Simulation summary

Q: What does HSE06-D3(BJ)//r²SCAN+rVV10 with a ωB97M-V cluster correction give for the etch step (*O)SiF3 + HF(g) → *OH + SiF4(g) (HF breaking the last Si-O back bond; once the site has reacted with 2 HF) on α-quartz SiO2(10-10) with 7.6 vicinal silanols per 100 Å² (1.31 nm² cell) (remark: r2SCAN+rVV10 missed its lab check on barriers)?
A: The activation energy from the adsorbed state is 1.36 eV, the barrier height relative to the separated reactants is 0.79 eV and the Ea,rev (from adsorbed products) is 1.31 eV.